Computed values

formula; symmetry; case; functional; result
Ba4RhAsBrCl; P2/m, monoclinic; -; PBEsol; V/N 34.3 Å³/atom
NaO; P-6m2, hexagonal; -; AM05; calculated minimum direct band gap 1.834 eV
Ba2ZnCd3Ge4; C222, orthorhombic; on the lattice of Ba2MgCd3Ge4; r2SCAN; softest optical mode frequency at q = 0 (negative if unstable) 36.47 1/cm
TaPt2S3Se3; P3m1, trigonal; -; HSE06+D3(BJ); calculated energy band gap 0.00 eV